When InSb-IV [Cmcm] is calculated with PBEsol with spin–orbit coupling, the room-temperature resistivity is 21 μΩ·cm.
We ran DFT (r2SCAN) on Co$_{3}$InSnS$_{2}$ [R-3m] and found that its square root of the 1D mean-square displacement of Sn at 0 K is 3.9 pm and its square root of the 1D mean-square displacement of Sn at 300 K is 9.4 pm.
When LaMo$_{3}$(BO$_{3}$)$_{4}$ [R32] is calculated with r2SCAN+U, the La root mean square displacement (1D RMSD) at 298 K is 0.086 Å, the Mo root mean square displacement (1D RMSD) at 298 K is 0.068 Å, the B root mean square displacement (1D RMSD) at 298 K is 0.080 Å and the O root mean square displacement (1D RMSD) at 298 K is 0.102 Å.
We ran DFT (r2SCAN) on alpha-Na$_{2}$Si$_{2}$O$_{5}$ and found that its square root of the a-axis mean-square displacement of O at 298 K is 0.114 Å, its r.m.s. amplitude of vibration of oxygen parallel to the b axis at 298 K is 0.103 Å and its rms thermal displacement of O atoms parallel to c at 298 K is 0.121 Å.
We ran r2SCAN with spin–orbit coupling on conduction electrons in Cu$_{2}$MgSnTe$_{4}$ [I-4] (remark: The undoped crystal's own electrons and holes change the coefficient by 10 μV/K or more up to 10¹⁹ per cm³ at 300 K, up to 10¹⁹ at 600 K and up to 10²⁰ at 900 K, and the second set's often at heavier doping and lower temperature too. Those values hang on the gap, and on giving electrons and holes the same relaxation time. r2SCAN usually makes a gap too narrow. HSE06 gives these bands a gap of 0.54 eV) and found that its peak τ-scaled power factor σS²/τ at 600 K under the constraint abs(S) ≥ 100 μV K⁻¹ is 13 ×10¹⁰ W/(m K² s) and its peak τ-scaled power factor σS²/τ at 900 K under the constraint abs(S) ≥ 100 μV K⁻¹ is 26 ×10¹⁰ W/(m K² s).
We ran hybrid DFT (HSE06) on Zn(IO$_{3}$)(OH) [Cc] and found that its ε$_{∞}$ is 3.14, its refractive index is 1.77, its birefringence is 0.086, its sub-gap reflectivity R is 0.078 and its α$_{el}$ is 9.58 Å³ per formula unit.
When SrBON [P2$_{1}$/c] (temp. 300 K) is calculated with DFT (r2SCAN), the lattice thermal conductivity along the a axis is 2.3 W m-1 K-1, the κ$_{L}$,b is 2.9 W m-1 K-1 and the LTC along the c-axis is 1.8 W m-1 K-1.
We ran r2SCAN+rVV10 and r2SCAN on Cl6HoNa3 [No. 14] and found that its ν of the strongest IR band is 232 1/cm, its absolute infrared intensity of the most intense band is 156 km/mol, its total IR intensity is 1492 km/mol and its frequency of the highest polar LO mode is 301 1/cm.